At the r2SCAN meta-GGA level, Ti4NbGa3 (I4/mcm) shows a resistivity times mean free path along worst axis of 31.5 ×10⁻¹⁶ Ω m² and a spin polarisation of current of 39 %.
According to r2SCAN meta-GGA, Zr2PdZn2 (P4/mbm) has a resistivity times mean free path along worst axis of 30.1 ×10⁻¹⁶ Ω m².
At the r2SCAN meta-GGA level, RbCu2CrS4 (Ama2) shows a resistivity times mean free path along worst axis of 450 ×10⁻¹⁶ Ω m² and a spin polarisation of current of 100 %.
At the r2SCAN meta-GGA level, La2YMg5 (I4/mmm) shows a resistivity times mean free path along worst axis of 28.3 ×10⁻¹⁶ Ω m² and a spin polarisation of current of -5 %.